Computed values

Pd(001) contact on GaAs(001) with As replaced by Te at the interface (0.78×10¹⁴ per cm²) was studied in r2SCAN (remark: an idealized interface; this method failed its lab check on Si and Ge), where its ΔΦBn (doped − undoped) equals -0.06 eV.
Within r2SCAN, Pt(001) contact on GaAs(001) with As replaced by Se at the interface (0.78×10¹⁴ per cm²) (remark: an idealized interface; this method failed its lab check on Si and Ge) is found to have a ΔΦBn (doped − undoped) of 0.03 eV.